| compound | symmetry | system | functional | remark | result |
|---|---|---|---|---|---|
| Zr₁₀FeSb₅ | C2, No. 5 | Ti-for-Zr substitution (6-fold site), 1 of 20 replaced | DFT-PBEsol | - | density of states within about 0.4 eV of the Fermi level 0.857 states/eV per atom; spin polarisation near the Fermi level 0.00 %; net spin moment of the cell 3.022 μB; largest spin moment on one atom 1.617 μB |
| Ti₃Ir (110) surface | Fm-3m, No. 225 | 4.4 Å thick film | r²SCAN+SOC | - | density of states within about 0.2 eV of the Fermi level 1.677 states/eV per atom |
| WRh2Co | - | (100) film, about 8 Å thick ({0001} on the underlying hexagonal axes) | HISS | - | theoretical band gap 0.00 eV |
| ordered AlP₀.₄Sb₀.₆ (11-20) surface | R3m, No. 160 | 8.3 Å thick film | DFT-r2SCAN | - | theoretical band gap 1.19 eV |
| Ti₂Ag | I4/mmm, No. 139 | Pt-for-Ti substitution, 1 of 18 replaced | WC | doubtful: it includes the strain energy of another functional's geometry | substitution energy -0.93 eV |
| ordered K₀.₅Na₀.₅C (010) surface | Pnma, No. 62 | 13.6 Å thick film | DFT-HSE06 | - | electron affinity 0.84 eV |
| ordered MoS₁.₇₅Te₀.₂₅ | Cm, No. 8 | neutral S vacancy (site 6 of 7), vs. pure elements, 24 atoms/cell | PET-OMat-S+D3(BJ) (machine-learned potential) | - | defect formation energy 3.35 eV |
| ScRhAu₂ | P4/mmm, No. 123 | neutral Sc vacancy, 32 atoms per supercell | r²SCAN-L | - | density of states within about 0.4 eV of the Fermi level 0.365 states/eV per atom |
| ordered Mg₁.₅Zn₄.₅Al (001) surface | Immm, No. 71 | 11.7 Å thick film | HSE12s | - | work function 3.91 eV |
| cadmium bromide | R-3m, No. 166 | free-standing 2D crystal, 4 layers thick | r²SCAN+rVV10 | - | electron affinity 4.00 eV |
| Cu₂VS₄ | P-42m, No. 111 | free-standing 2D crystal, 1-layer-thick film | DFT (LDA) | - | energy of formation -0.55 eV per atom |
| BaAg2Zn2 | I4/mmm | (100) surface, 4.7 Å film | DFT-r2SCAN | - | mean distance to the nearest neighbour 2.709 Å; distance between the film's outermost nuclei 2.427 Å; shortest distance between two atoms 2.513 Å |